First-principles data

Compound  System  Functional  Remark  Distance from the attacked Ge to the leaving Se [Å]  Distance from the attacked Ge to the molecule's O [Å]  Distance from the molecule's O to the transferred H [Å]  Distance from the leaving Se to the transferred H [Å]
GeSe with an amorphous structure  reaction Ge-Se + H2O → Ge-OH + H-Se of one molecule with one Ge-Se bond, at one 2.43 Å bond picked for a low transition state, with the attacked Ge bonded to 2 Se and 2 Ge, and the leaving Se to 2 Ge at an angle of 94° to the bond, with the molecule beside it, before it reacts  r²SCAN+rVV10  a learned potential made the glass  2.44  3.48  0.98  3.48